Calculated properties

Q: What does PBEsol+DMFT give for Na2LiRhH6 in P-3m1?
A: The largest local d moment surviving at long times in the paramagnet is 0.021 Bohr magnetons and the largest instantaneous d-shell magnetic moment is 1.038 Bohr magnetons.

Task: estimate the PBEsol+DMFT result for TiHg in Pmma (in the unit cell of TiAu).
Answer: largest local d moment surviving at long times in the paramagnet 0.562 Bohr magnetons, largest instantaneous d-shell magnetic moment 1.802 Bohr magnetons and m*/m_band 1.605

Task: estimate the PBEsol+DMFT result for FeSi in Pm-3m.
Answer: largest local d moment surviving at long times in the paramagnet 0.117 Bohr magnetons, largest instantaneous d-shell magnetic moment 1.552 Bohr magnetons and m*/m_band 1.295

Q: What does PBEsol+DMFT give for Hf2ZrTiN4 in Pmmm?
A: The largest local d moment surviving at long times in the paramagnet is 0.145 Bohr magnetons, the largest instantaneous d-shell magnetic moment is 1.441 Bohr magnetons and the m*/m_band is 1.111.

Task: estimate the PBEsol+DMFT result for ZrTi5O2 in Imm2.
Answer: largest local d moment surviving at long times in the paramagnet 0.102 Bohr magnetons, largest instantaneous d-shell magnetic moment 1.611 Bohr magnetons and m*/m_band 1.198

Task: estimate the PBEsol+DMFT result for Zr3Co2In3 in P-62m.
Answer: largest local d moment surviving at long times in the paramagnet 0.201 Bohr magnetons, largest instantaneous d-shell magnetic moment 1.468 Bohr magnetons and m*/m_band 1.204

Q: What does PBEsol+DMFT give for Sc2HfVO in P4/mmm (in the unit cell of Sc2HfNbO)?
A: The largest local d moment surviving at long times in the paramagnet is 1.956 Bohr magnetons, the largest instantaneous d-shell magnetic moment is 2.672 Bohr magnetons and the m*/m_band is 2.801.

Task: estimate the PBEsol+DMFT result for NiAs-type CoS.
Answer: largest local d moment surviving at long times in the paramagnet 0.274 Bohr magnetons, largest instantaneous d-shell magnetic moment 1.414 Bohr magnetons and m*/m_band 1.578

Q: What does PBEsol+DMFT give for TiSnS3Se in Cm?
A: The largest local d moment surviving at long times in the paramagnet is 0.063 Bohr magnetons, the largest instantaneous d-shell magnetic moment is 1.424 Bohr magnetons and the m*/m_band is 1.027.

Task: estimate the PBEsol+DMFT result for TaMoN in P4/nmm.
Answer: largest local d moment surviving at long times in the paramagnet 0.084 Bohr magnetons, largest instantaneous d-shell magnetic moment 1.709 Bohr magnetons and m*/m_band 1.051

Task: estimate the PBEsol+DMFT result for Ti3Co2Cu in P4/mmm.
Answer: largest local d moment surviving at long times in the paramagnet 0.425 Bohr magnetons, largest instantaneous d-shell magnetic moment 1.655 Bohr magnetons and m*/m_band 1.488

Q: What does PBEsol+DMFT give for V4AuC2P in P-6m2?
A: The largest local d moment surviving at long times in the paramagnet is 0.229 Bohr magnetons, the largest instantaneous d-shell magnetic moment is 1.796 Bohr magnetons and the m*/m_band is 1.216.